Simulation summary

r2SCAN+rVV10 gives polar orthorhombic ZrO2 (space group Pca2_1) with 12.5% of the cations replaced by Y and 6.25% of the anions replaced by F (stress-free, one Zr28Y4O60F4 SQS, homogeneous ferroelectric reversal, oxygen shifting across the cation planes via the Pbcm phase) (remark: this method missed its lab check; real films switch at far lower fields) an Ec,int from the path's maximum slope, forward direction of 13.7 MV/cm and an ideal coercive field from the steepest point of the switching energy profile, backward of 13.7 MV/cm.